formula, symmetry, method, logarithmic volume derivative of the magnetic moment, incompressibility K [GPa]
Mn3Co4Sb, "I4/mmm, #139", DFT (r2SCAN), 0.26, 191
Ba6RhPt2Au, R3, DFT (r2SCAN), -2.32, 25.8
La2Rh4As3P, "P-4m2, #115", DFT (r2SCAN), 6.78, 142
La12MgCo6, "Im-3, #204", DFT (r2SCAN), 3.45, 33.6